r2SCAN+rVV10 gives Al0.75Sc0.25N (wurtzite), Si content 6.25% of cation sites, compensating cation vacancies 2.08% of cation sites ((0001) film, εxx = εyy = +3%, single SQS cell (Al32Sc12Si3N48)) a mean Bader charge of Sc of 1.91 e.